Computed values

wz-AlN:Zn,Hf with 8.33% Zn and 8.33% Hf as percentages of all cation sites, (0001) epitaxial film, -1% biaxial strain, alloy modeled by one Al₄₀Zn₄Hf₄N₄₈ SQS, polarization reversal of 48 formula units along the lowest path found without constraints / r2SCAN+rVV10 / volume per cation site at the transition state: 21.76 Å³ / c/a ratio at the saddle point: 1.639 / calculated electronic band gap (at the transition state): 2.90 eV
cation-codoped polar orthorhombic HfO₂ containing Sc (3.12% of cation sites) and P (3.12% of cation sites), 0 GPa, one Hf₃₀ScPO₆₄ quasirandom supercell, spatially uniform +P to −P switching, tetragonal pathway / r2SCAN+rVV10 (remark: the tetragonal structure is distorted) / volume per cation site at the transition state: 33.26 Å³ / calculated electronic band gap (at the transition state): 4.34 eV
wz-GaN:Ca,Ti with 8.33% Ca and 8.33% Ti as percentages of all cation sites, (0001) film, 0% biaxial strain, one Ga₄₀Ca₄Ti₄N₄₈ SQS / r2SCAN+rVV10 / cell volume divided by the number of cation sites: 23.63 Å³ / c/a ratio: 1.607 / internal parameter u averaged over the cell: 0.3804 / average in-plane normal stress, (σ1 + σ2)/2, tension positive: 0.0 GPa
Ca-substituted wurtzite ZnO (25% cation-site substitution), (0001)-oriented film at 0% epitaxial strain, biaxial, one Zn₃₆Ca₁₂O₄₈ special quasirandom structure, uniform switching through the hexagonal layered (h-BN-type) phase / r2SCAN+rVV10 / volume per cation site at the transition state: 23.56 Å³ / c/a ratio at the saddle point: 1.421 / calculated electronic band gap (at the transition state): 2.19 eV